Computed values

Hf(OtBu)4 adsorbed on bare TiN(100) (coverage 0.56 per nm², intact) was studied in r²SCAN+rVV10, where its length of the shortest adsorbate-to-surface O-Ti bond equals 2.23 Å, its length of the shortest adsorbate-to-surface Hf-N bond equals 2.00 Å, its largest change in Hf-O bond length on adsorption equals 0.176 Å, its largest change in C-O bond length on adsorption equals 0.022 Å and its largest Δr(C–C) upon adsorption equals 0.010 Å.